Simulation summary

According to r²SCAN, rhombohedral KGdO$_{2}$ (potassium gadolinium oxide) in R$\bar{3}$m has a bulk modulus of 84 GPa.
According to r²SCAN, monoclinic Li$_{2}$Te$_{2}$O$_{5}$ in P2$_{1}$/c has a bulk modulus of 25 GPa.
At the r²SCAN level, Rb2Ir3O8 in R-3m shows a bulk modulus of 73 GPa.
At the r²SCAN+rVV10 level, InGa5Al2N8 in I-4m2 shows a bulk modulus of 194 GPa.
According to r²SCAN, Zr3Ir3SiP2 in Pnma has a bulk modulus of 226 GPa.
According to r²SCAN+rVV10, cubic Cs$_{2}$Ba$_{2}$Te$_{3}$ (cesium barium telluride) in I2$_{1}$3 has a bulk modulus of 24 GPa.
At the r²SCAN level, rhombohedral TlLuO$_{2}$ (thallium lutetium oxide) in R$\bar{3}$m shows a bulk modulus of 101 GPa.
At the r²SCAN level, cubic HfNiGe (hafnium nickel germanide) in F$\bar{4}$3m shows a bulk modulus of 157 GPa.